r²SCAN predicts that Zn2Al2Se5 (P21) has a calculated density of 4.45 g/cc, an energy above the convex hull of competing phases of 11 meV atom⁻¹ and an E<sub>coh</sub> per atom of 3.48 eV atom⁻¹.